According to PET-OMat-S (machine-learned potential), TiCrH [Amm2] (remark: without LO-TO splitting) has a maximum zone-center phonon frequency (no LO-TO splitting) of 1711 cm⁻¹.
According to PET-OMat-S (machine-learned potential), ordered Hf0.5Ti0.5Ge0.5Si1.5 [C2] (remark: without LO-TO splitting) has a maximum zone-center phonon frequency (no LO-TO splitting) of 359 cm⁻¹.
According to DFT (PBEsol), Ru3Ag [P4/mmm] (remark: without LO-TO splitting) has a maximum zone-center phonon frequency (no LO-TO splitting) of 208 cm⁻¹.
At the PET-OMAD-S (machine-learned potential) level, Ga2AlPAs2 [I-4m2] (remark: without LO-TO splitting) shows a maximum zone-center phonon frequency (no LO-TO splitting) of 377 cm⁻¹.
At the DFT (PBEsol) level, BeCoNiGe [F-43m] (remark: without LO-TO splitting) shows a maximum zone-center phonon frequency (no LO-TO splitting) of 375 cm⁻¹.
According to PBE+D3(BJ), InSbSeTe2 [R3m] (remark: without LO-TO splitting) has a maximum zone-center phonon frequency (no LO-TO splitting) of 176 cm⁻¹.
At the rev-vdW-DF2 level, a sheet of BN [P-6m2] (3 monolayers) (remark: without LO-TO splitting) shows a maximum zone-center phonon frequency (no LO-TO splitting) of 1344 cm⁻¹.
At the PET-MAD-S 1.6 (machine-learned potential) level, ordered Sb2Se0.5Te2.5 [C2/m] (remark: without LO-TO splitting) shows a maximum zone-center phonon frequency (no LO-TO splitting) of 180 cm⁻¹.
At the SevenNet-l3i5 (machine-learned potential) level, Mo3Al [Immm] (remark: without LO-TO splitting) shows a maximum zone-center phonon frequency (no LO-TO splitting) of 280 cm⁻¹.
At the MACE-MPA-0 (machine-learned potential) level, KAgSiO3 [C2/c] (remark: without LO-TO splitting) shows a maximum zone-center phonon frequency (no LO-TO splitting) of 955 cm⁻¹.
At the EAM (force field) level, Fe2CoAu [Pmmm] (remark: without LO-TO splitting) shows a maximum zone-center phonon frequency (no LO-TO splitting) of 244 cm⁻¹.
At the MACE-MPA-0+D3(BJ) (machine-learned potential) level, ZrV2O6H2 [P-3m1] (remark: doubtful: it relaxed to a cell whose proportions differ from the given one's by over 8%; without LO-TO splitting) shows a maximum zone-center phonon frequency (no LO-TO splitting) of 1847 cm⁻¹.